crystal	space group	system	method	volume [Å3/atom]
Al3B5N8	Cm	+2% uniaxial strain along [100]	PET-OMat-S (machine-learned potential)	8